According to PBE+D3(BJ), neutral antisite S on the Mo sublattice (next to 3 S and 3 Se) in ordered MoS₀.₅Se₁.₅ [P3m1] (24-atom cell) (remark: doubtful: the moment doesn't fit the electron count, so bands are partly filled on this k-mesh) has a total spin moment per cell of 0.686 μ_B and a largest local spin magnetic moment μ_spin of 0.064 μ_B.
According to PBE, substitutional Mg on the Fe site in KFeSe₂ [C2/c] (1 in 8) has a total spin moment per cell of 4.058 μ_B and a largest local spin magnetic moment μ_spin of 2.994 μ_B.
According to r²SCAN+rVV10, a neutral H vacancy in CdH2O2 [P-3m1] (30-atom cell) has a total spin moment per cell of 1 μ_B and a largest local spin magnetic moment μ_spin of 0.627 μ_B.
According to PBEsol, a neutral N-site vacancy (next to 1 In and 5 Sc) in ordered Sc₀.₅In₀.₅N [P4/nmm] (32-atom cell) (remark: doubtful) has a total spin moment per cell of 0.339 μ_B and a largest local spin magnetic moment μ_spin of 0.055 μ_B.
According to LDA, substitutional Ag on the Zn site in ordered Mg₀.₅Zn₀.₅O [R-3m] (1 in 7) has a total spin moment per cell of 0.999 μ_B and a largest local spin magnetic moment μ_spin of 0.407 μ_B.
At the PBEsol level, substitutional Ag on the Cr site in a sheet of CrSiTe₃ (1 in 6) (remark: doubtful: the moment doesn't fit the electron count, so bands are partly filled on this k-mesh) shows a total spin moment per cell of 14.5 μ_B and a largest local spin magnetic moment μ_spin of 2.997 μ_B.
According to r²SCAN+rVV10, substitutional Sn on the Sb site in paraelectric SbSI [Pnma] (1 in 8) has a total spin moment per cell of 1 μ_B and a largest local spin magnetic moment μ_spin of 0.256 μ_B.
According to PBEsol, substitutional Y on the Zr site in ordered Ba₀.₅Sr₀.₅Zr₀.₅Ti₀.₅O₃ [I-4] (1 in 4) (remark: doubtful: the run may have ended in a false, metastable or unconverged electronic or spin state) has a total spin moment per cell of 0.003 μ_B and a largest local spin magnetic moment μ_spin of 0.000 μ_B.